Calculated properties

crystal	space group	theory	result
La2AgZn2	C2/m	r2SCAN	electrons per atom (filled shells, La 5d) 2.6; band centre from the Fermi level (filled shells, La 5d) -1.60 eV; electrons per atom (filled shells, La 4f) 0.1; band centre from the Fermi level (filled shells, La 4f) -1.25 eV; electrons per atom (filled shells, Ag 4d) 9.7; band centre from the Fermi level (filled shells, Ag 4d) -5.27 eV
TiMn2AlC2	P63/mmc	r2SCAN	mean interband ε2 from 800 to 2500 nm 25
Hf₃Co₂	C2/m	r2SCAN	electrons per atom (filled shells, Hf 5d) 3.1; band centre from the Fermi level (filled shells, Hf 5d) -2.15 eV; electrons per atom (filled shells, Co 3d) 7.9; band centre from the Fermi level (filled shells, Co 3d) -2.08 eV
RbBeBr3	C2/m	r2SCAN+rVV10 shifted to the HSE06 gap	refractive index at long wavelengths 1.75; electronic permittivity 3.05; refractive index at 589 nm 1.77; birefringence at long wavelengths 0.026; birefringence at 589 nm 0.028; Abbe number 41
manganese tris(metaphosphate) (MnP₃O₉)	Pccn	r2SCAN+U	calculated band gap 1.51 eV
Li₂SrCrN₃	Pbca	r2SCAN with spin–orbit coupling	valence spin splitting 0.00 meV; valence spin splitting coefficient α 0.00 eV Å; conduction spin splitting 0.00 meV; conduction spin splitting coefficient α 0.00 eV Å
Bi2Sn2Te2S3	P-3m1	r2SCAN+rVV10	mean Bader basin volume (Bi) 25.1 Å³; mean Bader basin volume (Sn) 22.4 Å³; mean Bader basin volume (Te) 40.1 Å³; mean Bader basin volume (S) 26.9 Å³
MnCuZn₂	P4/mmm	r2SCAN	colour CIELAB (L*) 81; colour CIELAB (a*) 3; colour CIELAB (b*) 2; colour CIELAB (C*) 4